Computed values

Task: estimate the HSE06+SOC result for p-type transport in PdAu$_{2}$F$_{6}$ (P$\bar{1}$) (remark: The holes are so heavy that they may hop rather than move in bands, which the calculation assumes).
Answer: thermoelectric power at 900 K and a carrier density of 1e+18 cm⁻³ 825 μV K⁻¹, thermoelectric power at 900 K and a carrier density of 1e+19 cm⁻³ 627 μV K⁻¹, thermoelectric power at 900 K and a carrier density of 1e+20 cm⁻³ 429 μV K⁻¹ and thermoelectric power at 900 K and a carrier density of 1e+21 cm⁻³ 228 μV K⁻¹

Q: What does r2SCAN+U give for Tl$_{2}$Mn(H$_{2}$P$_{2}$O$_{7}$)$_{2}$·2H$_{2}$O (P$\bar{1}$)?
A: The root mean square displacement (RMSD) of O along the crystallographic a axis at 298 K is 0.146 Å, the r.m.s. amplitude of vibration of oxygen parallel to the b axis at 298 K is 0.167 Å and the root-mean-square displacement of oxygen along the c axis at 298 K is 0.142 Å.

Q: What does HSE06+SOC give for electrons in BaMgSnSb2 (Cmc21)?
A: The thermoelectric power at 900 K and a carrier density of 1e+18 cm⁻³ is -15 μV K⁻¹, the thermoelectric power at 900 K and a carrier density of 1e+19 cm⁻³ is -16 μV K⁻¹, the thermoelectric power at 900 K and a carrier density of 1e+20 cm⁻³ is -20 μV K⁻¹ and the thermoelectric power at 900 K and a carrier density of 1e+21 cm⁻³ is -37 μV K⁻¹.

Q: What does r²SCAN give for BiPdSbO$_{6}$ (P312)?
A: The static dielectric constant κ is 23.2.

Task: estimate the r²SCAN result for PtGe$_{2}$ (Pnnm).
Answer: Drude plasma energy 4.3 eV, v$_{F}$,rms 0.62 ×10⁶ m/s, electronic density of states N(E$_{F}$) for both spin directions 0.33 per eV per atom, EPC constant λ 0.45, transport EPC parameter 0.45 and energy below which phonons contribute 50% of the transport coupling constant λ$_{tr}$ 12 meV

Task: estimate the r²SCAN result for sinoite (Si$_{2}$ON$_{2}$) (remark: signs depend on the cell's orientation).
Answer: piezoelectric modulus e$_{15}$ 0.17 C/m2, piezoelectric modulus e$_{24}$ 0.13 C/m2, piezoelectric modulus e$_{31}$ 0.23 C/m2, piezoelectric modulus e$_{32}$ 0.14 C/m2 and piezoelectric modulus e$_{33}$ -0.33 C/m2

Q: What does r2SCAN+rVV10 give for CsNdTe$_{2}$ (R$\bar{3}$m)?
A: The root-mean-square displacement of Cs along one axis at 298 K is 0.148 Å, the root-mean-square displacement of Nd along one axis at 298 K is 0.110 Å and the root-mean-square displacement of Te along one axis at 298 K is 0.112 Å.

Task: estimate the r²SCAN result for wurtz-stannite Cu$_{2}$HgSiSe$_{4}$.
Answer: root mean square displacement (RMSD) of Si along the crystallographic a axis at 298 K 0.096 Å, r.m.s. amplitude of vibration of silicon parallel to the b axis at 298 K 0.095 Å, root-mean-square displacement of silicon along the c axis at 298 K 0.092 Å, root mean square displacement (RMSD) of Se along the crystallographic a axis at 298 K 0.107 Å, r.m.s. amplitude of vibration of selenium parallel to the b axis at 298 K 0.108 Å and root-mean-square displacement of selenium along the c axis at 298 K 0.101 Å